{"formula": "amorphous InGaZnO4 with an areal OH density of 6.9 groups/nm²", "case": "reaction O-H* + WF6 → O-WF5* + HF (first ligand exchange), 1.16 nm² slab cell", "xc": "transition-state theory on HSE06-D3(BJ)//r²SCAN+rVV10", "remark": "r2SCAN+rVV10 missed its lab check on barriers; a lower path may exist; one patch of a glass that a learned potential made; other bonds change too; the products lie above the transition state", "common logarithm of the rate constant in s⁻¹ for the adsorbed reactant to cross the barrier at 100 °C": 9.1, "common logarithm of the rate constant in s⁻¹ for the adsorbed reactant to cross the barrier at 200 °C": 10.0, "common logarithm of the rate constant in s⁻¹ for the adsorbed reactant to cross the barrier at 300 °C": 10.5, "common logarithm of the rate constant in s⁻¹ for the adsorbed reactant to cross the barrier at 400 °C": 10.9}